DFT results

the study of a defect (r2SCAN+rVV10, against HSE06's band edges) predicts that H in an interstitial position in monoclinic lithium hexachloroindate has a defect formation energy at mid-gap under the most favorable growth conditions of 1.02 eV.
the study of a defect (r2SCAN, against HSE06's band edges) predicts that a N substitutional on O in AgV2SbO8 [C2/m] has a defect formation energy at mid-gap under the most favorable growth conditions of 3.87 eV, a peak emission energy Eem of the defect of 1.08 eV and a classical capture barrier of 0.64 eV.
the study of a defect (r2SCAN, against HSE06's band edges, with one trapped carrier's self-interaction removed) gives interstitial H in LaTiSbO6 [P312] a defect formation energy at mid-gap under the most favorable growth conditions of -0.41 eV.
the study of a defect (r2SCAN+rVV10, against HSE06's band edges) gives interstitial H in Sb2Se3 [P21/c] a defect formation energy at mid-gap under the most favorable growth conditions of 1.04 eV.
the study of a defect (r2SCAN, against HSE06's band edges) gives H in an interstitial position in tricadmium tellurate (Cd3TeO6) [R-3] a defect formation energy at mid-gap under the most favorable growth conditions of -0.41 eV.
the study of a defect (r2SCAN, against HSE06's band edges) gives a P substitutional on S in TlTaS3 [Pnma] a defect formation energy at mid-gap under the most favorable growth conditions of 1.47 eV.
the study of a defect (r2SCAN+rVV10, against HSE06's band edges) gives interstitial H in 6R-PbI2 [R-3m] a defect formation energy at mid-gap under the most favorable growth conditions of 2.11 eV.
the study of a defect (r2SCAN+rVV10, against HSE06's band edges) predicts that H in an interstitial position in KSrSb [Pnma] has a defect formation energy at mid-gap under the most favorable growth conditions of 1.43 eV.